Computed values

* the gas-phase ion-pair formation e⁻ + GeH2(vinyl) → GeH2⁻ + C2H3⁺ + e⁻: ωB97M-V//ωB97X-D3(BJ) (remark: not checked against measurements) thermochemical threshold E_th(0 K) 9.93 eV
* gas-phase negative-ion formation process WCl + e⁻ → Cl⁻ + W: PBE0-D3(BJ)//ωB97X-D3(BJ) (remark: not checked against measurements; a ground state's spin is unsure) thermochemical threshold E_th(0 K) 0.66 eV
* dissociative ionization of gaseous Mo(O)HCl into Mo(O)H + Cl⁺ + 2 e⁻ by electron impact: PBE0-D3(BJ)//ωB97X-D3(BJ) (remark: not checked against measurements) thermochemical threshold E_th(0 K) 17.61 eV
* gas-phase ion-pair formation e⁻ + ZnMe(nPr) → Zn(nPr)⁺ + CH3⁻ + e⁻: CCSD(T)//ωB97X-D3(BJ) (remark: not checked against measurements) thermochemical threshold E_th(0 K) 9.93 eV
* dissociative ionization of gaseous PdOF into PdO + F⁺ + 2 e⁻ by electron impact: PBE0-D3(BJ)//ωB97X-D3(BJ) (remark: not checked against measurements) thermochemical threshold E_th(0 K) 21.19 eV
* gas-phase dissociative ionization e⁻ + PMe2(SMe) → PMe(SMe)⁺ + CH3 + 2 e⁻: CCSD(T)//ωB97X-D3(BJ) (remark: not checked against measurements) thermochemical threshold E_th(0 K) 9.99 eV
* the gas-phase ion-pair formation e⁻ + RhMeF → RhF⁻ + CH3⁺ + e⁻: PBE0-D3(BJ)//ωB97X-D3(BJ) (remark: not checked against measurements; a ground state's spin is unsure) thermochemical threshold E_th(0 K) 10.92 eV
* the gas-phase dissociative ionization e⁻ + TiCl2(NEtMe) → TiCl2 + NEtMe⁺ (rearranged) + 2 e⁻: PBE0-D3(BJ)//ωB97X-D3(BJ) (remark: not checked against measurements) thermochemical threshold E_th(0 K) 8.63 eV
* gas-phase electron-impact dissociative ionization GeH(GeH3) + e⁻ → GeH3⁺ + GeH + 2e⁻: ωB97M-V//ωB97X-D3(BJ) (remark: not checked against measurements) thermochemical threshold E_th(0 K) 10.17 eV
* dissociative electron capture by gaseous Ta(CF3)F4 to give Ta(CF3)F3 + F⁻: PBE0-D3(BJ)//ωB97X-D3(BJ) (remark: not checked against measurements) thermochemical threshold E_th(0 K) 2.59 eV
* the gas-phase dissociative electron attachment e⁻ + EtC≡CEt → CH3CH2CCCH2⁻ + CH3, parent molecule: 3-hexyne: ωB97M-V//ωB97X-D3(BJ) (remark: not checked against measurements) thermochemical threshold E_th(0 K) 2.53 eV
* the gas-phase dissociative ionization e⁻ + GeCl4(NH3) → GeCl3(NH3)⁺ + Cl + 2 e⁻: B2GP-PLYP-D3(BJ)//ωB97X-D3(BJ) (remark: not checked against measurements) thermochemical threshold E_th(0 K) 9.77 eV
* gas-phase electron-impact dissociative ionization Ru(N2) + e⁻ → N2⁺ + Ru + 2e⁻: ωB97M-V//ωB97X-D3(BJ) (remark: not checked against measurements; unsure, as CCSD(T) disagrees; an atom's spin-orbit lowering may be too small) thermochemical threshold E_th(0 K) 16.54 eV
* gas-phase ion-pair formation e⁻ + ZrCpBr3 → ZrBr3⁺ + Cp⁻ + e⁻: ωB97M-V//ωB97X-D3(BJ) (remark: not checked against measurements) thermochemical threshold E_th(0 K) 10.22 eV
* gas-phase dissociative electron attachment e⁻ + Ru(MeCp)2 → Ru(MeCp) + MeCp⁻: ωB97M-V//ωB97X-D3(BJ) (remark: not checked against measurements) thermochemical threshold E_th(0 K) 4.26 eV
* reaction WOF4(AsH3)(g) + e⁻ → WOF4⁺(g) + AsH3(g) + 2e⁻: r2SCAN-D4//ωB97X-D3(BJ) (remark: not checked against measurements) thermochemical threshold E_th(0 K) 12.87 eV
* Cl atom elimination from RuOCl3 upon gas-phase electron capture to leave the RuOCl2⁻ anion: ωB97M-V//ωB97X-D3(BJ) (remark: not checked against measurements) thermochemical threshold E_th(0 K) -0.96 eV
* dissociative electron capture by In(CF3) in the gas phase to form In⁻ and CF3: ωB97M-V//ωB97X-D3(BJ) (remark: not checked against measurements; an atom's spin-orbit lowering may be too small) thermochemical threshold E_th(0 K) 2.27 eV
* the gas-phase dissociative electron attachment e⁻ + Ga(O)H → GaH + O⁻: CCSD(T)//ωB97X-D3(BJ) (remark: not checked against measurements) thermochemical threshold E_th(0 K) 3.02 eV
* gas-phase dissociative electron attachment e⁻ + AlMe2Ph → AlMe2 + Ph⁻: ωB97M-V//ωB97X-D3(BJ) (remark: not checked against measurements) thermochemical threshold E_th(0 K) 3.00 eV
* reaction SiH2(NCO)(g) + e⁻ → SiH2⁺(g) + NCO(g) + 2e⁻: CCSD(T)//ωB97X-D3(BJ) (remark: not checked against measurements) thermochemical threshold E_th(0 K) 13.07 eV
* gas-phase ion-pair formation e⁻ + TaMe → Ta⁺ + CH3⁻ + e⁻: B2GP-PLYP-D3(BJ)//ωB97X-D3(BJ) (remark: not checked against measurements; an atom's spin-orbit lowering may be too small) thermochemical threshold E_th(0 K) 10.14 eV
* the gas-phase dissociative electron attachment e⁻ + RuCp(allyl) → RuCp⁻ + allyl: B2GP-PLYP-D3(BJ)//ωB97X-D3(BJ) (remark: not checked against measurements; a ground state's spin is unsure) thermochemical threshold E_th(0 K) 3.71 eV
* H atom elimination from S(O)H upon gas-phase electron capture to leave the SO⁻ anion: PBE0-D3(BJ)//ωB97X-D3(BJ) (remark: not checked against measurements) thermochemical threshold E_th(0 K) 1.38 eV
* gas-phase electron-impact dissociative ionization e + HfOI2 → HfI2⁺ + O + 2e: PBE0-D3(BJ)//ωB97X-D3(BJ) (remark: not checked against measurements) thermochemical threshold E_th(0 K) 14.49 eV
* gas-phase dissociative ionization e⁻ + BEt2Cl → BEtCl⁺ + C2H5 + 2 e⁻: CCSD(T)//ωB97X-D3(BJ) (remark: not checked against measurements) thermochemical threshold E_th(0 K) 10.92 eV
* gas-phase dissociative electron attachment e⁻ + SnHMe3 → SnHMe2 + CH3⁻: CCSD(T)//ωB97X-D3(BJ) (remark: not checked against measurements) thermochemical threshold E_th(0 K) 2.93 eV
* gas-phase electron-impact dissociative ionization e + BO(OH) → B(OH)⁺ + O + 2e: ωB97M-V//ωB97X-D3(BJ) (remark: not checked against measurements) thermochemical threshold E_th(0 K) 17.36 eV
* gas-phase dissociative electron attachment e⁻ + ZnMe(GeH3) → Zn(GeH3) + CH3⁻: PBE0-D3(BJ)//ωB97X-D3(BJ) (remark: not checked against measurements) thermochemical threshold E_th(0 K) 2.96 eV
* the gas-phase dissociative electron attachment e⁻ + ScF3 → ScF2⁻ + F: r2SCAN-D4//ωB97X-D3(BJ) (remark: not checked against measurements) thermochemical threshold E_th(0 K) 5.88 eV
* the gas-phase ion-pair formation e⁻ + PbOF2 → PbF2⁺ + O⁻ + e⁻: PBE0-D3(BJ)//ωB97X-D3(BJ) (remark: not checked against measurements) thermochemical threshold E_th(0 K) 10.36 eV
* gas-phase electron-impact dissociative ionization e + Nb(O)H → NbH⁺ + O + 2e: PBE0-D3(BJ)//ωB97X-D3(BJ) (remark: not checked against measurements) thermochemical threshold E_th(0 K) 14.50 eV